compound  symmetry  case  theory  remark  result
heidornite (Na2Ca3B5O18S2H2Cl)  -  Be incorporated on the B sublattice (BeB), 4e site, x = 0, y = 0.81, z = 0.25, in the growth limit that most favours the defect  r²SCAN with HSE06 band edges  further charges may be stable  formation energy with Fermi level in mid gap 0.04 eV
RhNiCoV(111) surface  Pmmm, #47  RhNiCoV-terminated, with RhNiCoV beneath  r2SCAN  -  surface energy 2.32 J/m2
C15 Rh2Eu(100) surface  -  terminated by a half-occupied layer of Rh, with Eu beneath  r2SCAN  -  surface energy 1.63 J/m2
AuCa2Sb  Fm-3m, #225  Sn incorporated on the Sb sublattice (SnSb)  r²SCAN+rVV10 with HSE06 band edges  -  transition level above valence band (0/-1) 0.00 eV; transition level below conduction band (0/-1) 0.36 eV
beta-Ga2O3  C2/m  Ir on Ga's site, site 4i at 0.34 0 0.19  HSE06  -  zero phonon line (hole capture at charge 0) 2.22 eV; relaxation energy (hole capture at charge 0) 0.73 eV; mean phonon energy (hole capture at charge 0) 79 meV; lower bound on the Huang Rhys factor (hole capture at charge 0) 9.3; classical barrier to nonradiative capture (hole capture at charge 0) 0.76 eV; emission peak if radiative (hole capture at charge 0) 1.49 eV
SnLiI3  Cmc2_1, #36  -  HSE06  -  theoretical layer band gap 2.84 eV
Ga2Ru2Mg(110) surface  P4/mbm, #127  terminated by a half-occupied layer of Mg, with Ru beneath  r2SCAN  -  work function 3.72 eV
ZnMgO2(102) surface  I-42d, #122  ZnMgO2-terminated, with ZnMgO2 beneath, from the bulk band edges  HSE06  -  electron affinity 3.11 eV
FeCu4La4BaO13(110) surface  P4/m, #83  O-terminated, with LaO beneath  r2SCAN  -  work function 5.03 eV
Mg2SiO4  Fd-3m, #227  Al incorporated on the Mg sublattice (AlMg)  r²SCAN with HSE06 band edges  further charges may be stable  unpaired electrons (charge +1) 0.00; unpaired electrons (charge 0) 1
Ga2SrO4  P2_1/c, #14  Tb incorporated on the Sr sublattice (TbSr), 4e site, x = 0.46, y = 0.74, z = 0.15, in the growth limit that most favours the defect  r²SCAN with HSE06 band edges  -  formation energy with Fermi level at valence band top (charge +1) -2.92 eV; formation energy with Fermi level at valence band top (charge 0) 1.96 eV
o-HfO2  Pca2_1, #29  interstitial C atom (C(i))  HSE06  further charges may be stable  emission width at 300 K (hole capture at charge +1) 0.94 eV
zinc-blende GaP  F-43m  Si on Ga's site next to interstitial H  r2SCAN  -  binding energy (positive if they attract) (Si_Ga(+1) + H_i(+1) → Si_Ga–H_i(+2)) -0.31 eV; binding energy (positive if they attract) (Si_Ga(+1) + H_i(-1) → Si_Ga–H_i(0)) 1.11 eV
chalcopyrite BeGeAs2  -  O incorporated on the As sublattice (OAs), growth conditions giving the lowest defect formation energy  r²SCAN with HSE06 band edges  -  formation energy with Fermi level in mid gap 3.84 eV
GdGaxSc1−xO3 (x = 0.75)  Pnma, #62  random alloy  r2SCAN  -  mixing energy 5.6 meV/atom; interaction parameter 0.149 eV per shared site; net spin moment 0.00 μB/atom; density 7.73 g/cm³; volume above Vegard's law 0.1 %
LaAs2P3  P2_1/m, #11  Se incorporated on the P sublattice (SeP), 2e (0.28, 0.25, 0.93)  r²SCAN with HSE06 band edges  further charges may be stable  transition level above valence band (+1/-1) 0.03 eV; transition level below conduction band (+1/-1) 0.05 eV
NbBiO4  P-1, #2  O monovacancy (VO), 2i, frac. coords. 0.46 0.17 0.86, growth conditions minimizing the defect's E_form  r²SCAN with HSE06 band edges  -  formation energy with Fermi level in mid gap 0.29 eV
HgGeTe  P3m1  (0001) surface, ending in half a plane of Hg over Ge and, on the other side, ending in half a plane of Hg over Te  r²SCAN+rVV10  -  mean surface energy 0.47 J/m²; mean tensile surface stress averaged over directions 0.7 N/m
Sn2Ti3O10  Cmm2, #35  neutral O monovacancy (VO), 4e site (0, 0.19, 0.9), under O-rich conditions  r2SCAN  -  defect formation energy 4.16 eV
Hg2Ge2AsP3  C2  (100) surface, ending in HgGe over 2 P  r2SCAN  -  work function 4.30 eV
anti-K2NiF4-type Bi2Ca4O  -  La incorporated on the Ca sublattice (LaCa), 4e site, x = 0, y = 0, z = 0.16, in the growth limit that most favours the defect  r²SCAN+rVV10 with HSE06 band edges  -  formation energy with Fermi level at valence band top (charge +1) -0.81 eV; formation energy with Fermi level at valence band top (charge 0) 0.61 eV
GaInCu2Te4(110) surface  I-4, #82  Te-terminated, with CuGa beneath, from the bulk band edges  r²SCAN+rVV10  -  ionization energy 4.81 eV
NH4MgPO4·6H2O  Pmn21  self-trapped hole  r²SCAN+rVV10  -  trapping energy 1.24 eV; level above valence band 3.62 eV; distortion energy 2.38 eV
6H-perovskite Ru2InBa3O9  -  In and Ru on each other's sites, charge: 0  r2SCAN  -  energy to exchange two nearby atoms 0.99 eV
alpha-CaH2  -  self-trapped hole  r2SCAN  -  trapping energy 0.31 eV; level above valence band 2.81 eV; distortion energy 2.50 eV
γ-Zn3P2O8  -  O and P on each other's sites, charge: 0  r2SCAN  ends as another defect, in which an exchanged atom lies far from the site that it was given  energy to exchange two nearby atoms 11.97 eV
Ca4P6O19  P-1, #2  N incorporated on the O sublattice (NO), 2i, frac. coords. 0.39 0.73 0.72, growth conditions minimizing the defect's E_form  r²SCAN with HSE06 band edges  -  formation energy with Fermi level in mid gap 0.35 eV
monoclinic Nb2SrO6  -  O interstitial (O(i))  HSE06  further charges may be stable  transition level above valence band (0/-2) 2.69 eV; transition level below conduction band (0/-2) 1.84 eV
In2Sr3P4  Pnnm, #58  antisite In on the P sublattice (InP), Wyckoff position 4g (0.25, 0.83, 0), chemical potential limit giving the lowest defect formation energy  r²SCAN+rVV10 with HSE06 band edges  -  formation energy with Fermi level at valence band top (charge +4) 1.51 eV; formation energy with Fermi level at valence band top (charge +3) 1.49 eV; formation energy with Fermi level at valence band top (charge +2) 1.46 eV; formation energy with Fermi level at valence band top (charge +1) 1.47 eV; formation energy with Fermi level at valence band top (charge 0) 1.87 eV; formation energy with Fermi level at valence band top (charge -1) 2.60 eV
A15 Nb3Ge(100) surface  -  Nb2Ge-terminated, with Nb beneath  r2SCAN  -  work function 4.02 eV
YMo2SbO9  C2/c  F on O's site, site 8f at 0.08 0.01 0.9  HSE06  -  transition level above valence band (+1/0) 2.59 eV; transition level below conduction band (+1/0) 1.64 eV; transition level above valence band (0/-1) 3.94 eV; transition level below conduction band (0/-1) 0.29 eV
D023 Pd3Mn  I4/mmm, #139  dilute Cu solute  r2SCAN  it replaces Pd; with a chemical potential of -0.09 eV for the replaced atom  heat of solution from its element -0.08 eV